DFT results

With DFT (PBEsol), we obtain for an interstitial P atom (Pᵢ) in 4H-silicon carbide (P6₃mc) (4H polytype, charge +3) (remark: from a small supercell, whose images affect the defect strongly; the force constants are rough) a k_stretch(P–C) for the 3 nearest C atoms of 9.4 eV/Å², a k_stretch(P–Si) for the 3 nearest Si atoms of 8.6 eV/Å² and a bond-stretching force constant k between P and its 4th through 6th closest Si atoms of 9.1 eV/Å².